Calculated properties

TiNiSi₄ in R3̄m | DFT-PBE | D(E) averaged from about 0.2 eV below to about 0.2 eV above E_F: 0.343 states/eV per atom